When P on Si's site next to interstitial C in 4H-SiC (P63mc) (4H polytype, charge -1, C1 but nearly Cs symmetry, local vibrational mode: the highest of 3, an asymmetric C-C-P stretch) is calculated with HSE06 at r2SCAN's lattice, the harmonic vibrational frequency is 1430 cm⁻¹. We ran rev-vdW-DF2 on the band of the O-H stretch of OH bonded to two La (mixed with the O-H stretch of OH bonded to three La; one mode per cell) on La2O3(0001) (hexagonal, hydroxylated, 10.0 OH/nm²) (1.2 nm² cell) (remark: such values missed their lab check in r2SCAN+rVV10; one of several forms of this termination) and found that its harmonic frequency is 3673 cm⁻¹. When the band of the Si-Si stretch of Si bonded to two Cl and two Si (mixed with the symmetric Si-Cl stretch of Cl bonded to Si; the higher in wavenumber of 2 such; one mode per cell) at the reacting site after the step SiCl2(g) → SiCl2* (at the two atoms of one dimer (bare Si and bare Si)) on clean Si(001)-2×1 (2.4 nm² cell) is calculated with r2SCAN+rVV10 (remark: the product may have lower forms), the harmonic frequency is 592 cm⁻¹. We ran r2SCAN+rVV10 on the band of the symmetric N-H stretch of weakly hydrogen-bonded NH2 bonded to Si (7 modes per cell) at the reacting site before the step N-H* + MoF6 → N-MoF5* + HF on NH2/NH-terminated β-Si3N4(0001) (6.0 NH2 nm⁻², 6.0 NH nm⁻²) (1.5 nm² cell) (remark: such values missed their lab check in r2SCAN+rVV10) and found that its intensity-weighted band centre (harmonic) is 3499 cm⁻¹ and its harmonic frequency of the deuterated isotopologue (D replacing H) is 2529 cm⁻¹. We ran ωB97X-D3(BJ) on gaseous WOCl⁻ (triplet, anion of: chlorooxotungsten) (remark: a ground state's spin is unsure) and found that its vibrational wavenumber in the harmonic approximation (mode 1 out of 3, lowest first) is 58 cm⁻¹, its vibrational wavenumber in the harmonic approximation (mode 2 out of 3, lowest first) is 308 cm⁻¹ and its vibrational wavenumber in the harmonic approximation (mode 3 out of 3, lowest first) is 992 cm⁻¹. When oxygen-site carbon next to hafnium-site silicon in monoclinic hafnium oxide (P21/c) (charge +4, at a 3-fold site of O, C1 symmetry, local vibrational mode: the 3rd highest of 3) is calculated with RPBE at r2SCAN's lattice (remark: its lab check passed, but had no case like this; may lie within the host's longitudinal optical band), the harmonic vibrational frequency is 841 cm⁻¹. When the band of the bend of OH bonded to Si (mixed with the Si-O stretch of OH bonded to Si; the higher in wavenumber of 2 such; 4 modes per cell) at the reacting site after the step Hf-O-H* + HfCl4 → Hf-O-HfCl3* + HCl (earlier: HfCl4 binds at O-H and loses Cl as HCl, then H2O replaces the grafted group's Cl with OH, releasing HCl (three times)) on Q³ α-cristobalite SiO2(101) surface (4.9 SiOH nm⁻²) (1.6 nm² cell) is calculated with rev-vdW-DF2 (remark: such values missed their lab check in r2SCAN+rVV10; the product may have lower forms), the intensity-weighted band centre (harmonic) is 902 cm⁻¹. We ran r2SCAN+rVV10 on the band of the Ge-Si stretch of SiH3 bonded to Ge (one mode per cell) at the reacting site after the step SiH4(g) → SiH3* + H* (at two bonded surface atoms (bare Ge and bare Ge)) on otherwise H-covered Ge(110) (1.4 nm² cell) (remark: the product may have lower forms) and found that its harmonic frequency is 341 cm⁻¹ and its harmonic frequency of the deuterated isotopologue (D replacing H) is 328 cm⁻¹. We ran rev-vdW-DF2 on the band of the up-and-down vibration of H bonded to three W (mixed with the in-plane vibration of H bonded to three W; 2 modes per cell) at the reacting site after the step H2 → H* + H* (H2 dissociates at a bond to H) on bare W(110) (1.1 nm² cell) (remark: such values missed their lab check in r2SCAN+rVV10; the product may have lower forms) and found that its intensity-weighted band centre (harmonic) is 1231 cm⁻¹. We ran ωB97X-D3(BJ) on gaseous AlHI2 (name: hydridodiiodoaluminium) and found that its vibrational wavenumber in the harmonic approximation (mode 1 out of 6, lowest first) is 78 cm⁻¹, its vibrational wavenumber in the harmonic approximation (mode 2 out of 6, lowest first) is 320 cm⁻¹, its vibrational wavenumber in the harmonic approximation (mode 3 out of 6, lowest first) is 425 cm⁻¹, its vibrational wavenumber in the harmonic approximation (mode 4 out of 6, lowest first) is 438 cm⁻¹, its vibrational wavenumber in the harmonic approximation (mode 5 out of 6, lowest first) is 632 cm⁻¹ and its vibrational wavenumber in the harmonic approximation (mode 6 out of 6, lowest first) is 2014 cm⁻¹. We ran RPBE at r2SCAN's lattice on a hydrogen interstitial defect in ZnO (zinc oxide) (charge +1, C3v symmetry, local vibrational mode: the highest of 3, mainly a stretch of O-H) and found that its harmonic vibrational frequency is 3627 cm⁻¹. When gaseous MoOF⁺ (triplet, cation of: fluorooxomolybdenum) is calculated with ωB97X-D3(BJ), the vibrational wavenumber in the harmonic approximation (mode 1 out of 3, lowest first) is 193 cm⁻¹, the vibrational wavenumber in the harmonic approximation (mode 2 out of 3, lowest first) is 741 cm⁻¹ and the vibrational wavenumber in the harmonic approximation (mode 3 out of 3, lowest first) is 1171 cm⁻¹. When gaseous SbH2I⁻ (doublet, anion of: dihydridoiodoantimony) is calculated with ωB97X-D3(BJ), the vibrational wavenumber in the harmonic approximation (mode 1 out of 6, lowest first) is 89 cm⁻¹, the vibrational wavenumber in the harmonic approximation (mode 2 out of 6, lowest first) is 248 cm⁻¹, the vibrational wavenumber in the harmonic approximation (mode 3 out of 6, lowest first) is 308 cm⁻¹, the vibrational wavenumber in the harmonic approximation (mode 4 out of 6, lowest first) is 853 cm⁻¹, the vibrational wavenumber in the harmonic approximation (mode 5 out of 6, lowest first) is 1971 cm⁻¹ and the vibrational wavenumber in the harmonic approximation (mode 6 out of 6, lowest first) is 1974 cm⁻¹. We ran ωB97X-D3(BJ) on gaseous SeOF2 (name: difluorooxoselenium) and found that its vibrational wavenumber in the harmonic approximation (mode 1 out of 6, lowest first) is 279 cm⁻¹, its vibrational wavenumber in the harmonic approximation (mode 2 out of 6, lowest first) is 303 cm⁻¹, its vibrational wavenumber in the harmonic approximation (mode 3 out of 6, lowest first) is 379 cm⁻¹, its vibrational wavenumber in the harmonic approximation (mode 4 out of 6, lowest first) is 660 cm⁻¹, its vibrational wavenumber in the harmonic approximation (mode 5 out of 6, lowest first) is 699 cm⁻¹ and its vibrational wavenumber in the harmonic approximation (mode 6 out of 6, lowest first) is 1111 cm⁻¹. We ran PBEsol at r2SCAN's lattice on B on Ge's site next to interstitial H in zinc-blende SiGe (F-43m) (an ordered alloy, charge 0, C3v symmetry, local vibrational mode: the 2nd highest of 6, 2-fold degenerate) and found that its harmonic frequency calculated in the 64-atom host supercell with one k-point is 652 cm⁻¹. When zinc-site lithium next to oxygen-site nitrogen in InGaZnO4 (IGZO) (P2/m) (Ga and Zn ordered in rows, charge +3, C1 symmetry, local vibrational mode: the 3rd highest of 3 found about its light atoms, mainly a stretch of O-Li) is calculated with PBEsol at r2SCAN's lattice (remark: its lab check passed, but had no case like this; further local modes may be missing; may lie within the host's longitudinal optical band), the harmonic vibrational frequency is 710 cm⁻¹.